Zn$_2$Cd$_2$SeS$_3$ (P1, #1) was studied in DFT (PBEsol), where its directionally averaged hole effective mass (harmonic mean) equals 0.335 m_e, its Voigt–Reuss–Hill shear modulus equals 22.60 GPa, its VRH-averaged elastic modulus E equals 60.43 GPa, its isotropic Poisson ratio (VRH) equals 0.337 and its longitudinal wave velocity of the polycrystalline aggregate equals 4.266 km s⁻¹.
AlBiCl6 (P312) was studied in r2SCAN+D3(BJ), where its directionally averaged hole effective mass (harmonic mean) equals 2.442 m_e.
Within r2SCAN meta-GGA, ordered MgS$_{0.2}$Se$_{0.8}$ (Immm, #71) is found to have a directionally averaged hole effective mass (harmonic mean) of 0.600 m_e.
Al$_7$P$_2$AsSb$_4$ (R3m, #160) was studied in mBEEF, where its directionally averaged hole effective mass (harmonic mean) equals 0.281 m_e.
B$_4$P$_2$AsSb (P3m1, #156) was studied in mBEEF, where its directionally averaged hole effective mass (harmonic mean) equals 0.332 m_e.
Ba$_2$CaB$_2$Se$_4$O$_2$ (P$\bar{1}$, #2) was studied in HLE16, where its directionally averaged hole effective mass (harmonic mean) equals 1.781 m_e.
Within r2SCAN meta-GGA, Ag$_2$CaSiSSe$_3$ (Cm, #8) (remark: doubtful) is found to have a directionally averaged hole effective mass (harmonic mean) of 0.627 m_e.
GaAlSe2 (P-6m2) was studied in r2SCAN+D3(BJ), where its directionally averaged hole effective mass (harmonic mean) equals 0.406 m_e.
Hf$_2$Cl$_4$I$_3$Br (P1, #1) was studied in GAM (remark: doubtful), where its directionally averaged hole effective mass (harmonic mean) equals 2.078 m_e.
Y$_4$Te$_3$Se$_3$S (C2, #5) was studied in r2SCAN meta-GGA, where its directionally averaged hole effective mass (harmonic mean) equals 0.643 m_e and its highest phonon frequency at q = 0 for the cell used in the calculation equals 266.6 cm^-1.
Within DFT-LDA, Sr$_2$LuBiO$_6$ (Fm$\bar{3}$m, #225) (remark: doubtful) is found to have a directionally averaged hole effective mass (harmonic mean) of 0.870 m_e.
LaScO$_3$ (P2$_1$/m, #11) was studied in DFT (PBEsol) (remark: doubtful), where its directionally averaged hole effective mass (harmonic mean) equals 2.281 m_e.